We ran DFT (r2SCAN) on Y2RhZn (P2_1/m, No. 11) and found that its V/N is 22 Å³/atom.
We ran DFT (r2SCAN) on CdZn4Se4S(010) surface (Imm2, No. 44) and found that its surface energy per unit area is 0.4 J/m².
We ran DFT (r2SCAN) on NiAuIn (Imma, No. 74) and found that its V/N is 18 Å³/atom.
When BaTa2O6 (barium metatantalate) (Pbam, No. 55) (carriers: electrons) is calculated with hybrid DFT (HSE06), the smallest same-k energy difference, up to 5 eV, between the lowest conduction band and the next near the conduction band minimum in HSE06 without spin-orbit interaction is 0.17 eV.
We ran DFT (PBEsol) on Fe5Si2B (I4/mcm, No. 140) and found that its K0 is 214 GPa.
When Sr5YO6(001) surface (C2/m, No. 12) is calculated with DFT (r2SCAN), the surface energy per unit area is 0.6 J/m².
When chalcopyrite-type CuPN2(102) surface is calculated with band alignment in G0W0 (on r2SCAN's bands) (remark: a learned potential puts a cut that couldn't be used 0.13 J/m² lower), the IP (G0W0) is 6.13 eV and the electron affinity from one-shot GW is 3.35 eV.
We ran r2SCAN+rVV10 on Bi8HgGe7Se20 (P3m1, No. 156) and found that its density ρ is 7.04 g cm⁻³, its energy relative to competing phases is 45 meV/atom and its cohesive energy Ec is 3.19 eV atom⁻¹.
We ran r2SCAN+rVV10 on CaZrTeO6 (P312) and found that its K0 is 108 GPa.
We ran DFT (r2SCAN) on Zr5N6 (C2/m) and found that its γ (most stable face and termination) is 1.30 J/m² and its work function of the most stable termination of the lowest-energy surface is 2.60 eV.
We ran the study of doping limits (r2SCAN+rVV10, against HSE06's band edges) on CdSb4Te7 (P-3m1, No. 164) and found that its upper limit of the Fermi level under n-type doping, measured down from the CBM is 0.38 eV and its VBM-referenced Fermi energy at the hole-doping limit is 0.11 eV.
We ran hybrid DFT (HSE06) on RbNa2NbO4 (P21/m) and found that its calculated energy gap is 5.4 eV.
We ran r2SCAN+rVV10, from the elastic constants on SrPtIn6 (P4/mmm, No. 123) and found that its compressional wave speed in the polycrystal is 3.42 km/s, its polycrystalline shear wave velocity vs is 1.70 km/s and its Debye temperature θD calculated from elastic constants is 193 K.
When Mn11Pb8(100) surface (Pnma, No. 62) is calculated with DFT (r2SCAN) (remark: perhaps lowered by a distortion), the surface energy per unit area is 0.7 J/m².
We ran DFT (r2SCAN) on YPd2Al (Fm-3m, No. 225) and found that its formation energy is -0.9 eV atom⁻¹.
We ran r2SCAN+U on trirutile iron tellurate and found that its net spin moment is 0.0 μB/atom.
When CuInGeS4 (I-4) is calculated with DFT (r2SCAN), the density ρ is 4.04 g cm⁻³, the energy relative to competing phases is -4 meV/atom and the cohesive energy Ec is 3.67 eV atom⁻¹. Experiment gives CuInGeS4 (tetragonal) a density of 4.0777 g/cm³ (calculated from lattice parameters, X-ray).
We ran DFT (r2SCAN) on A15 Zr3Au(210) surface and found that its E_vac − EF is 3.7 eV.
When C6Te2F12 (P2_1/c, No. 14) is calculated with r2SCAN+rVV10, the elastic shear modulus is 8 GPa and the Young's modulus of elasticity is 20 GPa.
We ran DFT (r2SCAN) on CaZn11Ti24O60 (Imm2, No. 44) and found that its calculated energy gap is 3.3 eV.
When the (210) surface of Pr3SnN (Pm-3m) is calculated with DFT (r2SCAN), the surface energy per unit area is 1.0 J/m².
When MAX-phase niobium gallium carbide(10-10) surface is calculated with BEEF-vdW, on RPBE's structures, the H adsorption energy (BEEF-vdW) is -0.33 eV.
We ran r2SCAN+rVV10 on the (011) surface of Ag2GeTe3 (Imm2) and found that its surface energy per unit area is 0.4 J/m².
We ran r2SCAN+rVV10 on ZnZr8N4 (I4/m) and found that its elastic shear modulus is 72 GPa and its Young's modulus of elasticity is 186 GPa.
We ran DFT (r2SCAN) on ScZrN2 (P63/mmc) and found that its elastic shear modulus is 158 GPa and its Young's modulus of elasticity is 387 GPa.
When Nb2PtAl3(11-20) surface (P6_3/mmc, No. 194) is calculated with r2SCAN+rVV10, the surface energy per unit area is 2.5 J/m².
We ran r2SCAN+rVV10 on LiBa4Sb3O12 (Im-3m, No. 229) and found that its net spin moment is 0.0 μB/atom.
When Zn16VW7O32 (C2) is calculated with r2SCAN+U, the formation energy is -1.7 eV atom⁻¹.
When D88 Zr5Si3(11-22) surface is calculated with DFT (PBEsol), the surface energy per unit area is 2.0 J/m².
When RhRu11O48 (C2, No. 5) is calculated with hybrid DFT (HSE06), the calculated energy gap is 1.7 eV.
When Tb2PbTe (R-3m, No. 166) is calculated with DFT (r2SCAN), the elastic shear modulus is 34 GPa and the Young's modulus of elasticity is 84 GPa.
We ran DFT (r2SCAN) on Mo2AlGe3 (P3_212, No. 153) and found that its net spin moment is 0.0 μB/atom.